DFT results

Formula; Symmetry; Case; Functional; Remark; Mean outward shift of the defect site's first shell of neighbours [Å]; Largest shift of a host atom [Å]
Al7 Ca1 Cu2 Y2; C2/m, #12; Vac_Y (q = 0) center, supercell of 36 atoms; r2SCAN; -; -0.010; 0.189
Ni1 O6 Os1 Tl2; Fm-3m, #225; Vac_Ni (q = 0) center, supercell of 40 atoms; r2SCAN; not the ground state; 0.143; 0.600
Ga8Te3Se3S2; Cm; neutral Ga vacancy (site 5 of 8), 32-atom cell; rVV10; -; -0.264; 1.413
Br1 Cr1 Se1; P3m1, #156; Vac_Cr (q = 0) center, supercell of 27 atoms; r2SCAN+rVV10; doubtful; 0.047; 0.087